First-principles data

transition-state theory on ωB97M-V//r²SCAN+rVV10 predicts that the reaction C2H3O2* + H2O → AcOH + OH* at a full inhibitor layer of acetic acid (bound by AcOH + OH* → C2H3O2* + H2O; 3.4 per nm²) on amorphous SiO2 with 4.1 OH per nm² (1.45 nm² cell, gas at 10 Pa) (remark: r2SCAN+rVV10 missed its lab check on layers' densities and losses; one patch of a glass that a learned potential made; the loss may only thin the layer; the saddle covers only part of the step; the slab has a lower form) has a log10(net TOF / s⁻¹) at 150 °C, without competing reactions of -1.1, a log10(net TOF / s⁻¹) at 250 °C, without competing reactions of -0.9, a log10(net TOF / s⁻¹) at 350 °C, without competing reactions of -0.7 and a log10(net TOF / s⁻¹) at 450 °C, without competing reactions of -0.6.
transition-state theory on r²SCAN+rVV10 gives the reaction [C6H17N2Si]* + Hf(NMe2)4 → NMe2* + [C6H17N2Si]Hf(NMe2)3* (Hf(NMe2)4 = tetrakis(dimethylamido)hafnium) at a full inhibitor layer of bis(dimethylamino)dimethylsilane (bound by SiMe2(NMe2)2 → SiC6H17N2* + ½ H2; 2.0 per nm²) on clean Mo(110) (supercell area 1.54 nm², p_gas = 10 Pa) (remark: not checked against measurements; from a constrained structure, not a true saddle; the final products' energy is unknown; with estimated vibrations) a log10(net TOF / s⁻¹) at 150 °C, without competing reactions of -35.0, a log10(net TOF / s⁻¹) at 250 °C, without competing reactions of -29.5 and a log10(net TOF / s⁻¹) at 350 °C, without competing reactions of -25.7.
transition-state theory on rev-vdW-DF2//r²SCAN+rVV10 gives the reaction WOCl4 → WOCl3* + Cl* (with one of the surface's O pulled off it and onto the W in the product's settled form) on non-crystalline Al₂O₃ with 7.2 surface OH groups per square nanometer (supercell area 1.11 nm², p_gas = 10 Pa) (remark: this method missed its lab check on sticking probabilities; a higher saddle may lie on the way; includes a surface proton's move; one patch of a glass that a learned potential made; other bonds change too; the product can fall back, so it assumes a further step that takes 1 s; the slab has a lower form; with estimated vibrations) a log10(net TOF / s⁻¹) at 150 °C, without competing reactions of 4.1, a log10(net TOF / s⁻¹) at 250 °C, without competing reactions of 2.6, a log10(net TOF / s⁻¹) at 350 °C, without competing reactions of -0.2 and a log10(net TOF / s⁻¹) at 450 °C, without competing reactions of -2.2.
transition-state theory on rev-vdW-DF2//r²SCAN+rVV10 predicts that the reaction MoO2Br2 → MoO2Br* + Br* at a full inhibitor layer of bis(dimethylamino)dimethylsilane (bound by SiMe2(NMe2)2 → SiC4H12N* + C2H6N*; 1.1 per nm²), less one molecule per cell, on clean (100) surface of TiN (supercell area 1.78 nm², p_gas = 10 Pa) (remark: not checked against measurements; its electronic state is in doubt; the product can fall back, so it assumes a further step that takes 1 s; with estimated vibrations) has a log10(net TOF / s⁻¹) at 250 °C, without competing reactions of -4.7, a log10(net TOF / s⁻¹) at 400 °C, without competing reactions of -3.4 and a log10(net TOF / s⁻¹) at 550 °C, without competing reactions of -2.6.
transition-state theory on HSE06-D3(BJ)//r²SCAN+rVV10 predicts that the reaction Hf(NMe2)4 → HfC8H24N4(H)* (in which the surface's O-H bond parts, with what it took from the surface in brackets; Hf(NMe2)4 = tetrakis(dimethylamido)hafnium) at a full inhibitor layer of hexanethiol (bound by HexSH + OH* → C6H13S* + H2O; 4.2 per nm²), less one molecule per cell, on non-crystalline HfO₂ with 6.7 surface OH groups per square nanometer (supercell area 1.19 nm², p_gas = 10 Pa) (remark: not checked against measurements; from a constrained structure, not a true saddle; one patch of a glass that a learned potential made; the product can fall back, so it assumes a further step that takes 1 s; the reference layer relaxed to a lower form; the top may be a constrained point on the way into the layer; with estimated vibrations) has a log10(net TOF / s⁻¹) at 150 °C, without competing reactions of -10.2, a log10(net TOF / s⁻¹) at 250 °C, without competing reactions of -12.2 and a log10(net TOF / s⁻¹) at 350 °C, without competing reactions of -13.6.
transition-state theory on optB88-vdW//r²SCAN+rVV10 predicts that the reaction PC4H11O3* + PC4H10O3* → P2C8H19O5* + H2O* at a full inhibitor layer of butylphosphonic acid (bound by BuPO3H2 → PC4H10O3* + ½ H2; 5.7 per nm²) on clean Ru(0001) (A = 1.57 nm² per cell) (remark: r2SCAN+rVV10 missed its lab check on layers' densities and losses; a lower path may exist; faster ways of decomposing weren't searched; other bonds change too; the product can fall back, so it assumes a further step that takes 1 s; the products may lie far above their lowest places) has a log10(net TOF / s⁻¹) at 150 °C, without competing reactions of -12.7, a log10(net TOF / s⁻¹) at 250 °C, without competing reactions of -10.2, a log10(net TOF / s⁻¹) at 350 °C, without competing reactions of -8.5 and a log10(net TOF / s⁻¹) at 450 °C, without competing reactions of -7.3.
transition-state theory on rev-vdW-DF2//r²SCAN+rVV10 gives the reaction HfCl4 → HfCl3* + Cl* at a full inhibitor layer of (dimethylamino)trimethylsilane (bound by SiMe3(NMe2) → SiC5H14N* + ½ H2; 1.8 per nm²) on clean Pt(111) (supercell area 1.67 nm², p_gas = 10 Pa) (remark: not checked against measurements; from a constrained structure, not a true saddle; the inhibitors move aside, over an unknown barrier; the product can fall back, so it assumes a further step that takes 1 s; the top may be a constrained point on the way into the layer; with estimated vibrations) a log10(net TOF / s⁻¹) at 150 °C, without competing reactions of -3.5, a log10(net TOF / s⁻¹) at 250 °C, without competing reactions of -5.2 and a log10(net TOF / s⁻¹) at 350 °C, without competing reactions of -6.3.
transition-state theory on r²SCAN+rVV10 predicts that the reaction Hf(OtBu)4 → Hf(OtBu)3* + OtBu* (Hf(OtBu)4 = tetrakis(tert-butoxo)hafnium) on amorphous TiO2 with 4.1 OH per nm² (1.46 nm² cell, gas at 10 Pa) (remark: this method missed its lab check on sticking probabilities; crowded by its periodic images; one patch of a glass that a learned potential made; the product can fall back, so it assumes a further step that takes 1 s; the product is barely a minimum) has a log10(net TOF / s⁻¹) at 150 °C, without competing reactions of -4.2, a log10(net TOF / s⁻¹) at 250 °C, without competing reactions of -3.2, a log10(net TOF / s⁻¹) at 350 °C, without competing reactions of -2.6 and a log10(net TOF / s⁻¹) at 450 °C, without competing reactions of -3.6.
transition-state theory on optB88-vdW//r²SCAN+rVV10 predicts that the reaction NH2* + Si(nBu)(OH)3 → C4H11O3Si* + NH3 (Si(nBu)(OH)3 = butyltrihydroxysilane) on amorphous Si₃N₄ with surface densities of 4.3 NH₂ and 4.3 NH per nm² (supercell area 1.16 nm², p_gas = 10 Pa) (remark: r2SCAN+rVV10 missed its lab check on sticking probabilities; its edge-sharing tetrahedra may be unusually reactive; one patch of a glass that a learned potential made; the slab has a lower form; with estimated vibrations) has a log10(net TOF / s⁻¹) at 150 °C, without competing reactions of -0.6, a log10(net TOF / s⁻¹) at 250 °C, without competing reactions of -0.1, a log10(net TOF / s⁻¹) at 350 °C, without competing reactions of -0.7 and a log10(net TOF / s⁻¹) at 450 °C, without competing reactions of -1.1.
transition-state theory on rev-vdW-DF2//r²SCAN+rVV10 gives the reaction C2H3O2* + H2O → AcOH + OH* at a full inhibitor layer of acetic acid (bound by AcOH → C2H3O2* + ½ H2; 6.7 per nm²) on bare Cu(111) (1.48 nm² cell, gas at 10 Pa) (remark: r2SCAN+rVV10 missed its lab check on layers' densities and losses; includes a rearrangement of the surface; other bonds change too) a log10(net TOF / s⁻¹) at 150 °C, without competing reactions of -2.0, a log10(net TOF / s⁻¹) at 250 °C, without competing reactions of -1.6, a log10(net TOF / s⁻¹) at 350 °C, without competing reactions of -1.3 and a log10(net TOF / s⁻¹) at 450 °C, without competing reactions of -1.0.
transition-state theory on rev-vdW-DF2//r²SCAN+rVV10 gives the reaction OH* + aniline → NHPh* + H2O on amorphous InGaZnO4 with 6.9 OH per nm² (1.16 nm² cell, gas at 10 Pa) (remark: this method missed its lab check on sticking probabilities; one patch of a glass that a learned potential made; other bonds change too; the slab has a lower form) a log10(net TOF / s⁻¹) at 150 °C, without competing reactions of -1.3, a log10(net TOF / s⁻¹) at 250 °C, without competing reactions of -0.5, a log10(net TOF / s⁻¹) at 350 °C, without competing reactions of 0.0 and a log10(net TOF / s⁻¹) at 450 °C, without competing reactions of 0.3.
transition-state theory on HSE06-D3(BJ)//r²SCAN+rVV10 predicts that the reaction AsH3 → AsH2* + H* (opening one of the surface's Si-Si bonds) on Cl-passivated Si(100)-2×1 with each dimer atom bonded to one Cl (supercell area 1.18 nm², p_gas = 10 Pa) (remark: r2SCAN+rVV10 missed its lab check on sticking probabilities; the product can fall back, so it assumes a further step that takes 1 s; with estimated vibrations) has a log10(net TOF / s⁻¹) at 150 °C, without competing reactions of -20.1, a log10(net TOF / s⁻¹) at 250 °C, without competing reactions of -16.1, a log10(net TOF / s⁻¹) at 350 °C, without competing reactions of -14.4 and a log10(net TOF / s⁻¹) at 450 °C, without competing reactions of -14.2.
transition-state theory on r²SCAN+rVV10 gives the reaction Hf(OtBu)4 → Hf(OtBu)3* + OtBu* (Hf(OtBu)4 = tetrakis(tert-butoxo)hafnium) on m-ZrO₂(1̄11) hydroxylated with 4.5 bridging OH nm⁻² (supercell area 1.33 nm², p_gas = 10 Pa) (remark: this method missed its lab check on sticking probabilities; a lower path may exist; crowded by its periodic images; includes a rearrangement of the surface; the product can fall back, so it assumes a further step that takes 1 s; the saddle may be that of another motion; with estimated vibrations) a log10(net TOF / s⁻¹) at 150 °C, without competing reactions of -7.1, a log10(net TOF / s⁻¹) at 250 °C, without competing reactions of -5.6, a log10(net TOF / s⁻¹) at 350 °C, without competing reactions of -5.0 and a log10(net TOF / s⁻¹) at 450 °C, without competing reactions of -6.9.
transition-state theory on optB88-vdW//r²SCAN+rVV10 predicts that the reaction [CH3S]* + MoCl5 → Cl* + [CH3S]MoCl4 at a full inhibitor layer of methanethiol (bound by MeSH → CH3S* + ½ H2; 8.1 per nm²), less one molecule per cell, on clean W(110) (supercell area 1.48 nm², p_gas = 10 Pa) (remark: not checked against measurements; each molecule is taken to wait as the bound ion; from a constrained structure, not a true saddle; the adsorbed precursor is ionized, so this holds only at about one per cell; the products lie above the transition state; the reference layer relaxed to a lower form; with estimated vibrations) has a log10(net TOF / s⁻¹) at 250 °C, without competing reactions of -3.8, a log10(net TOF / s⁻¹) at 400 °C, without competing reactions of -0.4 and a log10(net TOF / s⁻¹) at 550 °C, without competing reactions of 1.3.